First-principles data

the gas-phase dissociative ionization e⁻ + BH3(AsH3) → BH2(AsH3)⁺ + H + 2 e⁻
functional: ωB97M-V//ωB97X-D3(BJ)
remark: not checked against measurements
thermodynamic threshold energy at 0 K: 10.54 eV